Formula  Case  Functional  Remark  log10 of the rate constant in s⁻¹ from the pre-reaction complex at 25 °C  log₁₀ k_eff (effective rate per bond in s⁻¹, equilibrium with 1 bar gas, 25 °C)
methylated silica glass (SiCOH) with equal numbers of methyl groups and Si atoms (simulation cell Si₂₂C₂₂O₃₃H₆₆)  reaction Si-O + NH3 → Si-NH2 + H-O of one molecule with one Si-O bond, one representative site, d(Si–O) = 1.62 Å, ∠Si–O–Si = 150°, attacked Si bound to 3 O + 1 C, leaving O to 2 Si  transition-state theory on r2SCAN+rVV10  not checked against measurements; the glass is a bond-switching model; may be several orders of magnitude too high; no tunnelling or back reaction  -16.2  -20.1